Simulation summary

[PBEsol] ordered Sn₀.₅Ge₀.₅S₂ (I4̄), 1 + 1 superlattice: harmonic average of the effective mass of holes over crystal directions = 0.567 m_0, Voigt–Reuss–Hill shear modulus = 10.22 GPa, Hill-averaged Young's modulus = 25.55 GPa, highest Γ-point phonon frequency of the simulation cell = 383.7 cm-1, Poisson's ratio (Voigt–Reuss–Hill average) = 0.249, aggregate compressional wave velocity V_P = 2.967 km s⁻¹